Calculated properties

tetragonal Mg2MnF6 (P42/mnm), temperature: 300
functional: Boltzmann equation in PET-OMat, on a structure that the potential relaxed and DFT didn't
MLIP-predicted mean relative line width of the phonon modes at 300 K from the Peierls-Boltzmann equation: 1.96 %
κ_C/(κ_P + κ_C) at 300 K (phonon BTE, ML potential): 9.31 %
four-phonon scattering fraction for heat-carrying phonons at 300 K (BTE, MLIP): 8.9 %
phonon mean-free-path at a normalised accumulated thermal conductivity of 0.5 at 300 K (Peierls–Boltzmann equation, ML interatomic potential): 13.8 nm

orthorhombic PbYCuSe3 (Pnma), temperature: 300
functional: Boltzmann equation in PET-MAD, on a structure that the potential relaxed and DFT didn't
MLIP-predicted mean relative line width of the phonon modes at 300 K from the Peierls-Boltzmann equation: 9.65 %

tetragonal Cs2InBi (I41cd), temperature: 300
functional: Boltzmann equation in PET-MAD, on a structure that the potential relaxed and DFT didn't
MLIP-predicted mean relative line width of the phonon modes at 300 K from the Peierls-Boltzmann equation: 4.30 %

Cs2AuIn3Te6 (C2/c), temperature: 300
functional: Boltzmann equation in PET-MAD, on a structure that the potential relaxed and DFT didn't
MLIP-predicted mean relative line width of the phonon modes at 300 K from the Peierls-Boltzmann equation: 37.22 %

rhombohedral TbCu3FeTi3O12 (R-3), temperature: 300
functional: Boltzmann equation in PET-OMat, on a structure that the potential relaxed and DFT didn't
MLIP-predicted mean relative line width of the phonon modes at 300 K from the Peierls-Boltzmann equation: 3.93 %
κ_C/(κ_P + κ_C) at 300 K (phonon BTE, ML potential): 34.00 %
four-phonon scattering fraction for heat-carrying phonons at 300 K (BTE, MLIP): 10.2 %
phonon mean-free-path at a normalised accumulated thermal conductivity of 0.5 at 300 K (Peierls–Boltzmann equation, ML interatomic potential): 3.2 nm

Fe2O3 (Imm2), temperature: 300
functional: Boltzmann equation in PET-OMat, on a structure that the potential relaxed and DFT didn't
MLIP-predicted mean relative line width of the phonon modes at 300 K from the Peierls-Boltzmann equation: 4.14 %
κ_C/(κ_P + κ_C) at 300 K (phonon BTE, ML potential): 6.07 %
four-phonon scattering fraction for heat-carrying phonons at 300 K (BTE, MLIP): 34.5 %
phonon mean-free-path at a normalised accumulated thermal conductivity of 0.5 at 300 K (Peierls–Boltzmann equation, ML interatomic potential): 8.3 nm

GdAlO3 perovskite (Pnma), temperature: 300
functional: Boltzmann equation in PET-OMat, on a structure that the potential relaxed and DFT didn't
MLIP-predicted mean relative line width of the phonon modes at 300 K from the Peierls-Boltzmann equation: 1.94 %
κ_C/(κ_P + κ_C) at 300 K (phonon BTE, ML potential): 7.53 %
four-phonon scattering fraction for heat-carrying phonons at 300 K (BTE, MLIP): 4.4 %
phonon mean-free-path at a normalised accumulated thermal conductivity of 0.5 at 300 K (Peierls–Boltzmann equation, ML interatomic potential): 56.6 nm

orthorhombic K2Zn5Sb4 (Cmcm), temperature: 300
functional: Boltzmann equation in PET-MAD, on a structure that the potential relaxed and DFT didn't
MLIP-predicted mean relative line width of the phonon modes at 300 K from the Peierls-Boltzmann equation: 8.86 %

Mg3V2O9H2 (P-3m1), temperature: 300
functional: Boltzmann equation in PET-MAD, on a structure that the potential relaxed and DFT didn't
MLIP-predicted mean relative line width of the phonon modes at 300 K from the Peierls-Boltzmann equation: 8.28 %

monoclinic Cs2LiBiO3 (P21/m), temperature: 300
functional: Boltzmann equation in PET-MAD, on a structure that the potential relaxed and DFT didn't
MLIP-predicted mean relative line width of the phonon modes at 300 K from the Peierls-Boltzmann equation: 10.40 %

monoclinic Cs5NiO4 (P21/c), temperature: 300
functional: Boltzmann equation in PET-OMat, on a structure that the potential relaxed and DFT didn't
MLIP-predicted mean relative line width of the phonon modes at 300 K from the Peierls-Boltzmann equation: 13.26 %

cubic Cs3KAg2Si3Te9 (P213), temperature: 300
functional: Boltzmann equation in PET-MAD, on a structure that the potential relaxed and DFT didn't
MLIP-predicted mean relative line width of the phonon modes at 300 K from the Peierls-Boltzmann equation: 13.64 %

rhombohedral Ag3Cu6Cd3SnAs3S13 (R3), temperature: 300
functional: Boltzmann equation in PET-MAD, on a structure that the potential relaxed and DFT didn't
MLIP-predicted mean relative line width of the phonon modes at 300 K from the Peierls-Boltzmann equation: 13.86 %

Cs4Mg3Cl10 (Cmce), temperature: 300
functional: Boltzmann equation in PET-MAD, on a structure that the potential relaxed and DFT didn't
MLIP-predicted mean relative line width of the phonon modes at 300 K from the Peierls-Boltzmann equation: 8.50 %

triclinic InV7O18 (P-1), temperature: 300
functional: Boltzmann equation in PET-OMat, on a structure that the potential relaxed and DFT didn't
MLIP-predicted mean relative line width of the phonon modes at 300 K from the Peierls-Boltzmann equation: 9.34 %

orthorhombic KBeCl2F (Pnma), temperature: 300
functional: Boltzmann equation in PET-MAD, on a structure that the potential relaxed and DFT didn't
MLIP-predicted mean relative line width of the phonon modes at 300 K from the Peierls-Boltzmann equation: 9.51 %

K4MgP14 (P1), temperature: 300
functional: Boltzmann equation in PET-MAD, on a structure that the potential relaxed and DFT didn't
MLIP-predicted mean relative line width of the phonon modes at 300 K from the Peierls-Boltzmann equation: 8.24 %

monoclinic NiGeO3 (C2/c), temperature: 300
functional: Boltzmann equation in PET-OMat, on a structure that the potential relaxed and DFT didn't
MLIP-predicted mean relative line width of the phonon modes at 300 K from the Peierls-Boltzmann equation: 1.42 %
κ_C/(κ_P + κ_C) at 300 K (phonon BTE, ML potential): 3.83 %
four-phonon scattering fraction for heat-carrying phonons at 300 K (BTE, MLIP): 4.2 %
phonon mean-free-path at a normalised accumulated thermal conductivity of 0.5 at 300 K (Peierls–Boltzmann equation, ML interatomic potential): 56.7 nm

orthorhombic KAgCdTe2 (Pnma), temperature: 300
functional: Boltzmann equation in PET-MAD, on a structure that the potential relaxed and DFT didn't
MLIP-predicted mean relative line width of the phonon modes at 300 K from the Peierls-Boltzmann equation: 8.44 %

KNa2P9 (P1), temperature: 300
functional: Boltzmann equation in PET-MAD, on a structure that the potential relaxed and DFT didn't
MLIP-predicted mean relative line width of the phonon modes at 300 K from the Peierls-Boltzmann equation: 13.45 %

tetragonal Li2MnF6 (P42/mnm), temperature: 300
functional: Boltzmann equation in PET-OMat, on a structure that the potential relaxed and DFT didn't
MLIP-predicted mean relative line width of the phonon modes at 300 K from the Peierls-Boltzmann equation: 8.07 %

triclinic KNiO2 (P-1), temperature: 300
functional: Boltzmann equation in PET-OMat, on a structure that the potential relaxed and DFT didn't
MLIP-predicted mean relative line width of the phonon modes at 300 K from the Peierls-Boltzmann equation: 2.40 %
κ_C/(κ_P + κ_C) at 300 K (phonon BTE, ML potential): 19.00 %
four-phonon scattering fraction for heat-carrying phonons at 300 K (BTE, MLIP): 8.0 %
phonon mean-free-path at a normalised accumulated thermal conductivity of 0.5 at 300 K (Peierls–Boltzmann equation, ML interatomic potential): 8.3 nm

orthorhombic KHgSbTe3 (Pnma), temperature: 300
functional: Boltzmann equation in PET-MAD, on a structure that the potential relaxed and DFT didn't
MLIP-predicted mean relative line width of the phonon modes at 300 K from the Peierls-Boltzmann equation: 14.90 %

K4LiAlO4 (I222), temperature: 300
functional: Boltzmann equation in PET-MAD, on a structure that the potential relaxed and DFT didn't
MLIP-predicted mean relative line width of the phonon modes at 300 K from the Peierls-Boltzmann equation: 8.60 %

cubic GdRu2Sb (Fm-3m), temperature: 300
functional: Boltzmann equation in PET-OMat, on a structure that the potential relaxed and DFT didn't
MLIP-predicted mean relative line width of the phonon modes at 300 K from the Peierls-Boltzmann equation: 0.67 %
κ_C/(κ_P + κ_C) at 300 K (phonon BTE, ML potential): 1.58 %
four-phonon scattering fraction for heat-carrying phonons at 300 K (BTE, MLIP): 11.1 %
phonon mean-free-path at a normalised accumulated thermal conductivity of 0.5 at 300 K (Peierls–Boltzmann equation, ML interatomic potential): 18.1 nm

tetragonal Cs4HfSnCl12 (P4/mmm), temperature: 300
functional: Boltzmann equation in PET-MAD, on a structure that the potential relaxed and DFT didn't
MLIP-predicted mean relative line width of the phonon modes at 300 K from the Peierls-Boltzmann equation: 9.00 %

rhombohedral NiPtO3 (R-3), temperature: 300
functional: Boltzmann equation in PET-OMat, on a structure that the potential relaxed and DFT didn't
MLIP-predicted mean relative line width of the phonon modes at 300 K from the Peierls-Boltzmann equation: 0.89 %
κ_C/(κ_P + κ_C) at 300 K (phonon BTE, ML potential): 0.88 %
four-phonon scattering fraction for heat-carrying phonons at 300 K (BTE, MLIP): 5.7 %
phonon mean-free-path at a normalised accumulated thermal conductivity of 0.5 at 300 K (Peierls–Boltzmann equation, ML interatomic potential): 99.4 nm

Tl2Zn3Se4 (Ibam), temperature: 300
functional: Boltzmann equation in PET-MAD, on a structure that the potential relaxed and DFT didn't
MLIP-predicted mean relative line width of the phonon modes at 300 K from the Peierls-Boltzmann equation: 14.46 %

KNa5AlAs3 (P-1), temperature: 300
functional: Boltzmann equation in PET-MAD, on a structure that the potential relaxed and DFT didn't
MLIP-predicted mean relative line width of the phonon modes at 300 K from the Peierls-Boltzmann equation: 12.98 %

LiMoO2 (R-3m), temperature: 300, grain: 20
functional: Boltzmann equation in PET-OMat, on a structure that the potential relaxed and DFT didn't
MLIP-predicted mean relative line width of the phonon modes at 300 K from the Peierls-Boltzmann equation: 13.94 %

orthorhombic Tl3CuO2 (P212121), temperature: 300
functional: Boltzmann equation in PET-MAD, on a structure that the potential relaxed and DFT didn't
MLIP-predicted mean relative line width of the phonon modes at 300 K from the Peierls-Boltzmann equation: 12.20 %

Pb3Bi4O9 (R3), temperature: 300
functional: Boltzmann equation in PET-MAD, on a structure that the potential relaxed and DFT didn't
MLIP-predicted mean relative line width of the phonon modes at 300 K from the Peierls-Boltzmann equation: 12.79 %